1. Ga6NP5 (P3m1): DFT (PBEsol) enthalpy of formation -0.31 eV/atom
2. GaAlNSb (Cm), Cm ordering, 50% unlike pairs: DFT (PBEsol) enthalpy of formation -0.25 eV/atom